Computed values

crystal; symmetry; case; functional; remark; ¹⁷⁷Hf Fermi contact hyperfine interaction [MHz]; ¹⁷⁷Hf dipolar HFC A_dip (A∥ = A_iso + 2A_dip) [MHz]
HfO2; Pca21; Al on Hf's site next to Al on Hf's site, charge -1, spin 1/2, about C1 symmetry, nucleus: Hf with 7 O at 2.05 to 2.31 Å, 3.56 Å from the atom with the most spin; hybrid DFT (HSE06); "this charge is never the stable one; the electron may be partly the host's own; the isotropic part lacks core polarization"; -7.47; 0.43